Formula, Method, Minimum bond length from adsorbed-species oxygen to surface platinum [Å], "r_max(C–C), adsorbate-internal bonds [Å]", C–O bond length in the adsorbate [Å]
CH₃CH(CH₃)OH(ads) on Pt(111), rev-vdW-DF2, 2.30, 1.52, 1.47